Computed values

4H-PbI2 in P63mc, sheet, 3 layers | DFT-LDA | ionization energy: 6.48 eV
tetragonal MgScPd₆ in P4/mmm, no. 123 | r²SCAN | volume: 15.5 Å³/atom
double perovskite Sr₂CoNbO₆ in Fm-3m, no. 225, neutral cobalt antisite on the niobium site (Co(Nb)), 40-site supercell | BLYP | computed gap between filled and empty levels: 0.000 eV
monoclinic CaInO₂Cl in C2/m, no. 12 | r²SCAN (remark: doubtful) | hole mass (harmonic mean over directions): 3.692 m_e
RhPt₂Bi₄, slab model of the (001) surface, thickness t ≈ 12 Å (ordered-cell indices), Sb substitution at the outermost Bi sites | MGGAC | computed band gap: 0.00 eV
tetragonal La₄SbSe₃ in I4/mmm, no. 139 | DFT-LDA | density of states within about 0.4 eV of the Fermi level: 0.601 states/eV per atom
tetragonal CsHS in I4/m, no. 87 | r²SCAN | volume: 26.3 Å³/atom
monoclinic NbSnS₄ in C2/m, no. 12, two-dimensional crystal, 1-layer | r2SCAN+D3(BJ) | density of states within about 0.2 eV of the Fermi level: 0.445 states/eV per atom
rhombohedral CaGaBSnO₆ in R3, no. 146 | HISS (remark: doubtful: the cell and its end members may not have kept one structure) | energy of mixing from CaB2SnO6 and CaGa2SnO6 in the R-3 structure: 132.7 meV/atom
hexagonal WAl₅ in P6₃22, no. 182 | HSE12s | density of states within about 0.4 eV of the Fermi level: 0.166 states/eV per atom
(010)-oriented orthorhombic CdZnO₂ surface in Cmc2₁, no. 36, film 6.3 angstroms in thickness | r²SCAN | computed smallest direct gap: 0.658 eV
(100)-oriented tetragonal V₈Au surface in I4/mmm, no. 139, film 17.7 angstroms in thickness | HSE (remark: doubtful: a missing or small moment may come from starting with too little spin, or none) | work function: 3.71 eV
monoclinic Sb₂OSSe in C2/m, no. 12 | rVV10 | volume: 23.8 Å³/atom
tetragonal Hf₂RuGe₂ in P4/mbm, no. 127, neutral ruthenium vacancy defect (Vac(Ru)), 30-site supercell | GGA-PBEsol | density of states within about 0.4 eV of the Fermi level: 0.386 states/eV per atom
cubic ScMnRh₂ in Fm-3m, no. 225 | GGA-PBEsol | elastic constant C12: 131.6 GPa | elastic constant C44: 81.48 GPa | largest spin moment on one atom: 3.657 μB | Poisson's ratio (Hill average): 0.315 | longitudinal speed of sound in a polycrystal: 5.598 km/s | transverse speed of sound in a polycrystal: 2.910 km/s
Ag2SiSe3 in P21/c, (010) surface, 3.4 Å film | GGA-PBEsol | electron affinity: 3.69 eV